Computed values

| compound | symmetry | system | theory | remark | result |
|---|---|---|---|---|---|
| Ba3SrC6 | P21 | (22-1) surface | r²SCAN+rVV10 | - | surface energy 0.76 J/m² |
| SrLaAlSiO6 | F-43m | - | r²SCAN | - | formation energy -3.36 eV per atom |
| rhombohedral La5 Ni11 | #160 | - | r²SCAN | - | density 8.65 g/cm³; cohesive energy 4.68 eV/atom; states at Fermi level 0.602 per eV per atom |
| trigonal Mg7 Mo12 O32 Rb2 | #156 | - | r²SCAN | - | formation energy -2.35 eV per atom |
| trigonal Bi5 Cl1 Mo1 Na6 Rb11 | #157 | - | r²SCAN+rVV10 | - | formation energy -0.36 eV per atom |
| tetragonal Hg1 Te2 Zn1 | #122 | - | HSE06 | - | calculated band gap 0.96 eV |
| triclinic O40 Pd1 Sc15 Se8 | #1 | - | r²SCAN | the magnetic order is undecided | net magnetic moment 0.02 μB per atom |
| tetragonal Sr1 Zn4 | #139 | - | r²SCAN | - | density 5.79 g/cm³; energy above competing phases 18 meV/atom; cohesive energy 1.78 eV/atom; states at Fermi level 0.48 per eV per atom |